Calculated properties

With rSCAN, we obtain for Cd3Al3SbAs2Se3 (space group Cm) (remark: doubtful: it includes the strain energy of another functional's geometry) an enthalpy of mixing ΔH_mix from the R3m end members CdAlAsSe and CdAlSbSe of 0.172 meV atom⁻¹.